[rev-vdW-DF2 on r2SCAN+rVV10 geometries] B-doped silica glass with B/Si = 4/15 (simulated as Si30B8O72), reaction Si-O + H2O → Si-OH + H-O of one molecule with one Si-O bond, lowest found in a search over such bonds (remark: the same calculation in r2SCAN+rVV10 missed its lab check on reaction energies; the glass is a bond-switching model): reaction energy (from the free gas and the empty glass, negative if favourable) = -0.63 eV
[RPBE//r2SCAN+rVV10] bare Cu(111) slab, reaction Hf(NEtMe)4 → C12H31HfN4* + H* (by C-H scission; Hf(NEtMe)4 = tetrakis(ethylmethylamido)hafnium), 1.48 nm² cell (remark: not checked against measurements): reaction energy (from the separated reactants to the adsorbed products) = 1.85 eV
[rev-vdW-DF2] SiF3N(CH3)2* dissociation to N(CH3)2* and SiF3* on the silicon-terminated hexagonal MoSi2(10-11) surface (remark: not checked against measurements): reaction energy (each species adsorbed separately) = -0.54 eV
[optB88-vdW//r2SCAN+rVV10] OH-terminated amorphous SiO2 (4.1 OH nm⁻²), reaction O-[C3H9Si]* + MoF6 → O-MoF5* + [C3H9Si]F at a full inhibitor layer of (dimethylamino)trimethylsilane (bound by SiMe3(NMe2) + H* → SiC3H9* + C2H7N; 2.8 per nm²), less one molecule per cell,, 1.45 nm² cell (remark: not checked against measurements; one patch of a glass that a learned potential made; the separated products may be too high; the slab has a lower form): reaction energy (from the separated reactants to the separated products) = 0.02 eV
[optB88-vdW//r2SCAN+rVV10] bare Mo(110) slab, reaction Mo(CO)6 → Mo(CO)5* + CO* at a full inhibitor layer of hexanethiol (bound by HexSH → C6H13* + S* + ½ H2; 2.6 per nm²), 1.54 nm² cell (remark: not checked against measurements; other bonds change too; the inhibitors move aside, over an unknown barrier): reaction energy (from the separated reactants to the adsorbed products) = -0.90 eV
[r2SCAN+rVV10//rev-vdW-DF2] ligand detachment step [Al(CH3CH(CH2)CH3)(Me-amd)]_ad → [Al(CH3CH(CH2)CH3)]_ad + [Me-amd]_ad on the Al/Ni-terminated NiAl(110) slab, Me-amd: N,N'-dimethylacetamidinate (remark: this method puts whole depositions too far uphill): reaction energy (each species adsorbed separately) = 0.46 eV
[rev-vdW-DF2] elementary step H2O(ads) + Cl(ads) → HCl(ads) + OH(ads) on the Si-terminated (111) surface of CoSi2 (remark: not checked against measurements): reaction energy (each species adsorbed separately) = 0.36 eV
[rev-vdW-DF2] ring opening of adsorbed cyclo[CCHCHCHCH] to CHCHCHCHC* on Rh(111) (remark: not checked against measurements): reaction energy (each species adsorbed separately) = -0.57 eV
[r2SCAN+rVV10//rev-vdW-DF2] CH2CNC(a) → CH2C(a) + CN(a) on the ruthenium (0001) surface (remark: not checked against measurements): reaction energy (each species adsorbed separately) = -0.88 eV
[r2SCAN+rVV10//rev-vdW-DF2] CH2OH(a) → CH2(a) + OH(a) on the nickel (111) surface (remark: not checked against measurements): reaction energy (each species adsorbed separately) = -0.96 eV
[r2SCAN+rVV10//rev-vdW-DF2] WO(OH)Cl2(a) → WOCl2(a) + OH(a) on the tungsten (110) surface (remark: this method puts whole depositions too far uphill): reaction energy (each species adsorbed separately) = -0.24 eV
[optB88-vdW//r2SCAN+rVV10] OH-terminated amorphous Al2O3 (7.2 OH nm⁻²), reaction HCOOH → CHO2* + H*, 1.11 nm² cell (remark: not checked against measurements; one patch of a glass that a learned potential made; the slab has a lower form): reaction energy (from the separated reactants to the adsorbed products) = -1.36 eV
[rev-vdW-DF2] surface reaction CHCHCHCHCH* → CHCHCCHCH* + H* on the Ni-terminated δ-Ni2Si(100) surface (axes b < a < c) (remark: not checked against measurements): reaction energy (each species adsorbed separately) = 0.00 eV
[rev-vdW-DF2] the reaction CH3CH* → CH3C* + H* on Si-terminated NbSi2(10-12) (remark: not checked against measurements): reaction energy (each species adsorbed separately) = -0.20 eV
[RPBE//rev-vdW-DF2] cyclo[CH(SiCl3)CHCHCHCH]* -> cyclo[CH(SiCl2)CHCHCHCH]* + Cl* on Si-terminated Mo3Si(110) (remark: not checked against measurements): reaction energy (each species adsorbed separately) = -0.90 eV
[optB88-vdW//rev-vdW-DF2] bond-breaking step that turns adsorbed CH3CH2C into adsorbed CH3CHC plus hydrogen adatom on Ni/Si-terminated NiSi(111) (remark: not checked against measurements): reaction energy (each species adsorbed separately) = -0.28 eV
[RPBE//rev-vdW-DF2] the reaction MoO(NH)* → MoO* + NH* on Mo/N-terminated β-Mo2N(001) (remark: this method puts whole depositions too far uphill): reaction energy (each species adsorbed separately) = 1.09 eV
[HSE06-D3(BJ)//r2SCAN+rVV10] Si0.5Ge0.5(100)-(2×1), with one H on each dimer atom, reaction Ge-H* + Hf(NMe2)4 → Ge-Hf(NMe2)3* + HNMe2 (Hf(NMe2)4 = tetrakis(dimethylamido)hafnium), 1.22 nm² cell (remark: not checked against measurements; one random arrangement of the alloy): reaction energy (from the separated reactants to the adsorbed products) = -1.26 eV, reaction energy (from the separated reactants to the separated products) = -0.64 eV, reaction energy (from the separated reactants to the separated products, with the surface annealed) = -0.74 eV, desorption energy of the gaseous product = 0.62 eV
[rev-vdW-DF2] c-C5* → CCCCC* step on the Ir (211) facet, ring-C5: a ring of bare carbon atoms (remark: not checked against measurements): reaction energy (each species adsorbed separately) = -1.39 eV
[r2SCAN+rVV10//rev-vdW-DF2] the reaction AlH2(Me-amd)* → AlH2* + Me-amd* on Al/Ir-terminated IrAl(110), Me-amd: N,N'-dimethylacetamidinate (remark: this method puts whole depositions too far uphill; a bond is so stretched that an adsorbate may be little more than its pieces): reaction energy (each species adsorbed separately) = 0.98 eV
[HSE06-D3(BJ)//r2SCAN+rVV10] amorphous HfO2 with 6.7 OH per nm², reaction [C2H2N3]* + Hf(NMe2)4 → NMe2* + [C2H2N3]Hf(NMe2)3* (Hf(NMe2)4 = tetrakis(dimethylamido)hafnium) at a full inhibitor layer of 1,2,4-triazole (bound by triazole + OH* → C2H2N3* + H2O; 4.2 per nm²), less one molecule per cell,, 1.19 nm² cell (remark: not checked against measurements; one patch of a glass that a learned potential made): reaction energy (from the separated reactants to the adsorbed products) = -1.04 eV
[rev-vdW-DF2] Al(C2H5)I2_ads → Al(C2H5)I_ads + I_ads on aluminum-terminated Al3Ta(110) (remark: this method puts whole depositions too far uphill): reaction energy (each species adsorbed separately) = 0.27 eV
[RPBE//rev-vdW-DF2] Al–I bond cleavage (Al(CH3CH(CH2)CH3)2I* → Al(CH3CH(CH2)CH3)2* + I*) on the Al termination of γ-TiAl(110) (remark: this method puts whole depositions too far uphill): reaction energy (each species adsorbed separately) = -0.16 eV
[RPBE//r2SCAN+rVV10] H-passivated Si(001)-(2×1) with +1.5% biaxial in-plane strain, reaction H* + H* → H2(g) (recombinative desorption) with one atom from each of two neighbouring top atoms that aren't dimerised (SiH-H and SiH-H), 2.44 nm² cell (remark: not checked against measurements): reaction energy (to the separated products) = -0.05 eV, reaction energy (to the adsorbed products, before desorption) = -0.05 eV, desorption energy of the gaseous product = 0.01 eV
[r2SCAN+rVV10//rev-vdW-DF2] *SiClI3 → *SiClI2 + *I on C54-TiSi2(111) (Si-terminated) (remark: not checked against measurements): reaction energy (each species adsorbed separately) = -1.17 eV
[r2SCAN+rVV10] Al(111) with 0.9 H per nm² on its terrace, etch step *AlH2 + *H → AlH3(g) (the Al is an adatom, and takes H from the terrace), 1.10 nm² cell (remark: not checked against measurements): reaction energy (to the separated products) = 0.96 eV, reaction energy (to the adsorbed products, before desorption) = -0.54 eV, desorption energy of the gaseous product = 1.51 eV
[PBE0-D3(BJ) on r2SCAN+rVV10 geometries] hydrogenated amorphous silicon carbonitride (SiCN:H) with 39% H (modelled as Si36N22C28H54), reaction Si-H + HCl → Si-Cl + H2 of one molecule with one Si-H bond, at one 1.49 Å bond picked for a low transition state, with the attacked Si bonded to 1 H, 1 N and 2 C, and the leaving H to 1 Si (remark: the same calculation in r2SCAN+rVV10 missed its lab check on reaction energies; the glass is a bond-switching model): reaction energy (from the free gas and the empty glass, with the by-product removed to the gas, negative if favourable) = -1.10 eV
[optB88-vdW//rev-vdW-DF2] bond-breaking step that turns adsorbed CH3CH2CH3 into adsorbed CH3CHCH3 plus hydrogen adatom on Co/Si-terminated CoSi(100) (remark: not checked against measurements): reaction energy (each species adsorbed separately) = 0.30 eV
[r2SCAN+rVV10//rev-vdW-DF2] SiCl2SiCl3* → SiCl3* + SiCl2* on Si-terminated NiSi2(111) (remark: not checked against measurements): reaction energy (each species adsorbed separately) = -0.26 eV
[r2SCAN+rVV10] amorphous SiOₓ with x = 1.5 (modelled as Si44O66), reaction Si-O + H2O → Si-OH + H-O of one molecule with one Si-O bond, at one 1.64 Å bond picked for a low transition state, with the attacked Si bonded to 3 O and 1 Si, and the leaving O to 2 Si at an angle of 141° to the bond (remark: this method missed its lab check on reaction energies; the glass is a bond-switching model): reaction energy (from the free gas and the empty glass, negative if favourable) = -0.16 eV
[optB88-vdW//r2SCAN+rVV10] a-Si3N4 with an areal density of 4.3 per nm² for NH2 and 4.3 per nm² for NH, reaction [C2H3O2]* + MoCl5 → Cl* + [C2H3O2]MoCl4 at a full inhibitor layer of acetic acid (bound by AcOH + NH2* → C2H3O2* + NH3; 4.3 per nm²), less one molecule per cell,, 1.16 nm² cell (remark: not checked against measurements; its edge-sharing tetrahedra may be unusually reactive; its electronic state is in doubt; one patch of a glass that a learned potential made; the slab has a lower form): reaction energy (from the separated reactants to the adsorbed products) = -0.45 eV